Computed values

[r2SCAN ΔSCF on r2SCAN+rVV10 geometries] fluorinated monoclinic HfO2(-111) surface (18.3 F/nm²), surface Hf atom (bonded to 3 O and 4 F, and to S of the adsorbate; 2.1 Å below the adsorbate-free surface's top heavy atom) beside intact adsorbed BuSH, surface coverage 0.76 nm⁻² (remark: its lab check passed, but had no case like this; the surface is metastable, as it has a lower form; its calibration, in a metal, may not carry over; a bond of the surface opens; less sure, as electrons probably drifted into a level that the hole pulls down; less sure for a transition metal in a compound): core-level Hf 4f7/2 binding energy (from the vacuum level of the adsorbate-free surface, calibrated to one measured line) = 24.62 eV
[optB88-vdW//rev-vdW-DF2] reaction Co(acac)2* → Co(CH3C(O)CHC(CH2)O)(acac)* + H* on Co/Si-terminated CoSi(100) precovered with 2.6 N(CH3)2 per nm², 1.56 nm² cell, acac: acetylacetonate (remark: the same calculation in rev-vdW-DF2 missed its lab check on clean surfaces' barriers): activation barrier from the adsorbed reactant = 0.86 eV, energy of the transition state relative to the gas-phase reactant = -0.64 eV, energy of the transition state less that on the clean surface, both relative to the gas = 1.67 eV
[PBE0-D3(BJ)/SMD//B3LYP-D4] aqueous-phase hydrolysis of the Si-O linkage by H3O⁺ in the Si(OSiH3)(OH)2-OSiH3 cluster representing SiO2, 4 additional explicit water molecules, 1 M etchant, associative mechanism (remark: this method missed its lab check; in ωB97M-V/SMD it lies below a neighboring minimum, so is no barrier from that side; probably too high, as the hydronium must stay beside the bond): Gibbs energy of the first transition state relative to the separated reactants (Si-O forms, 25 °C) = 72.5 kJ/mol, Gibbs energy of the second transition state relative to the separated reactants (H transfer, 25 °C) = 73.4 kJ/mol, Gibbs energy of the third transition state relative to the separated reactants (Si-O breaks and 2 H transfers, 25 °C) = 79.2 kJ/mol
[r2SCAN+rVV10] bixbyite In2O3(111) ALD starting surface with 3.4 bridging hydroxyls (OH) per nm², reaction O-H* + SnCl4 → O-SnCl3* + HCl (first ligand exchange), A = 1.78 nm² per surface cell (remark: not checked against measurements): adsorption energy before reaction (negative if bound) = -1.96 eV, reaction energy (from the separated reactants to the separated products) = -0.45 eV, reaction energy (from the separated reactants to the separated products, at the best site found) = -0.66 eV, reaction energy (from the separated reactants to the adsorbed products, before desorption) = -0.90 eV, desorption energy of the gaseous product = 0.44 eV